WC run on Ga2Ir (P4/mmm) (remark: doubtful) finished: mean carrier speed at the Fermi energy = 6.890 10⁵ m/s
DFT (LDA) run on Ge2C (I4/mmm) finished: mean carrier speed at the Fermi energy = 8.811 10⁵ m/s